Crystal  Case  Functional  Remark  Result
monoclinic ZrO2  defect pair of Nb substituting for Zr and Sr substituting for Zr, charge -1, atom: O with 1 Nb at 1.84 Å, 1 Zr at 2.18 Å and 1 Sr at 2.35 Å, 1.8 Å from the defect  PBEsol ΔSCF on r2SCAN geometries  such values missed their lab check  core-level O 1s binding-energy shift (relative to the same site in the perfect crystal) -0.08 eV; core-level O 1s binding-energy shift (relative to the mean over O's sites in the perfect crystal) -0.30 eV
m-phase HfO2(001) on an amorphous SiO2 layer  O atom (bonded to 4 Hf at 2.14 to 2.31 Å; 2.3 Å from the defect's centre; 5.2 Å into the monoclinic HfO2 from the interface) at an O vacancy (charge +1; spin moment 1 μB; 5.9 Å into the monoclinic HfO2 from the interface) in a stack  PBEsol ΔSCF on HSE06 geometries  atoms' shifts narrowly missed their lab check; one small model of the interface; the mean of any spin-split line  core-level O 1s binding-energy shift (relative to the same atom without the defect) 0.41 eV
SiO2 on 4H-SiC(1-100)  O atom (bonded to 1 C at 1.34 Å and 1 Si at 1.64 Å with an angle of 139°; bonded to the added C; 1.3 Å into the amorphous SiO2 from the interface) at interstitial C (charge -1; spin moment 1 μB; 1.2 Å into the amorphous SiO2 from the interface) in a stack  PBEsol ΔSCF on HSE06 geometries  atoms' shifts narrowly missed their lab check; one small model of the interface; the mean of any spin-split line  core-level O 1s binding-energy shift (relative to the same atom without the defect) -0.11 eV